Computed values

- formation of the [NbO(O₂)(OH)₂(H₂O)₂]⁻ anion by H⁺ release from aqueous [NbO(O₂)(OH)(H₂O)₃], ligand, in any protonation state: peroxide: PBE0-D3(BJ)/SMD//B3LYP-D4 with 12 explicit outer waters (remark: the same calculation in ωB97M-V/SMD missed its lab check; the method's mean absolute error on like measurements is 2.2 log units) pKa at 25 °C 5.3